DFT results

When a freestanding (111)-oriented ZrO2 thin film 10 cation layers thick, cut from the ferroelectric orthorhombic Pca2_1 phase (polarized along c, with OH⁻ and H⁺ bound to the positive and negative surfaces respectively, each at a coverage of 1 per 46 Å²) is calculated with r2SCAN+rVV10 (remark: not checked against measurements; sensitive to the arrangement of H; the k-mesh can miss a band edge), the χ (bulk CBM, P⁺ surface) is 2.57 eV and the χ (bulk CBM, P⁻ surface) is 1.95 eV.

We ran one-shot HSE06 on r2SCAN+rVV10 orbitals and geometries on a freestanding Hf0.5Zr0.5O2 membrane with (001) faces and 6 cation layers, derived from the antipolar orthorhombic Pbca polymorph (indexed on a 10.0 × 5.2 × 5.1 Å cell, Hf and Zr in alternate planes, in-plane lattice relaxed, with areas as cut, bare) (remark: not checked against measurements; the k-mesh can miss a band edge) and found that its depth of the bulk conduction band minimum below the mean vacuum level of the two faces is 2.27 eV.

We ran one-shot HSE06 on r2SCAN+rVV10 orbitals and geometries on a freestanding (101)-oriented HfO2 thin film 8 cation layers thick, cut from the ferroelectric orthorhombic Pca2_1 phase (polar axis [001], positive face: F⁻ added, negative face: O → F, 2 each per 36 Å²) (remark: not checked against measurements; it may have no barrier to the lower form; only metastable; the k-mesh can miss a band edge) and found that its χ (bulk CBM, P⁺ surface) is 1.99 eV and its χ (bulk CBM, P⁻ surface) is 1.52 eV.